YCuBC (P4/nmm), Mn substituting for Cu, 1 in 8 | MACE-MPA-0 (machine-learned potential) | substitution energy: -0.44 eV
spinel Sc2ZnO4, In_{Zn}, substitution level 1/4 | LDA (remark: doubtful: it includes the strain energy of another functional's geometry) | substitution energy: 1.46 eV
wurtzite MgTe, Rh_{Mg}, substitution level 1/18 | WC (remark: doubtful: it includes the strain energy of another functional's geometry) | substitution energy: 3.75 eV
tetragonal Ti4AuGa3 (P4/mmm), Sn_{Ga} (site 2 of 2), substitution level 1/12 | r²SCAN | substitution energy: 0.70 eV
tetragonal Hf4TiCN4 (I4/m), O_{N}, substitution level 1/16 | HSE06 | substitution energy: -1.20 eV
tetragonal Hf5Te4 (I4/m), Mo_{Hf} (12-fold site), substitution level 1/15 | r2SCAN+SOC (remark: doubtful: it includes the strain energy of another functional's geometry) | substitution energy: 0.49 eV
Mg5IrPd4 (P4/mmm), Cu substituting for Ir, 1 in 4 | HSE06 | substitution energy: 0.45 eV
theta-TaN, Zn_{Ta}, substitution level 1/18 | PBEsol | substitution energy: 4.18 eV